Simulation summary

RPBE run on alpha-Ge, Bi_{Ge}–C_{Ge} pair, experimental lattice constants, q = 0, C_3v point group (remark: the cell may be too small) finished: mean bond length d_C–Ge from the defect C to its 3 nearest Ge atoms (64-atom host supercell, 1×1×1 k-mesh) = 2.061 Å